crystal	system	functional	remark	⁷⁵As isotropic hyperfine coupling constant a_iso [MHz]	axial component T of the As-75 hyperfine tensor (A∥ = a_iso + 2T) [MHz]
gallium monoarsenide	Fe in an interstitial position (Fe_i), charge +1, spin 3/2, about C3v symmetry, nucleus: As with 4 Ga at 2.39 to 2.46 Å, 5.01 Å from the atom with the most spin	DD-PBE0 on HSE06 geometries	the isotropic part lacks core polarization	5.57	1.29